First-principles data

Q: What does DFT (r2SCAN) give for Pd5Se2 (space group C2/c)?
A: The modulus of elasticity in shear is 26 GPa and the Young's modulus is 72 GPa.

Task: estimate the DFT (r2SCAN) result for KAuSe2 (space group P4/mbm).
Answer: modulus of elasticity in shear 12 GPa and Young's modulus 31 GPa

Q: What does DFT (r2SCAN) give for Al8LiMn2 (space group P21/c)?
A: The modulus of elasticity in shear is 28 GPa and the Young's modulus is 75 GPa.

Task: estimate the r2SCAN+rVV10 result for gallium(III) telluride (space group Cc).
Answer: modulus of elasticity in shear 20 GPa and Young's modulus 49 GPa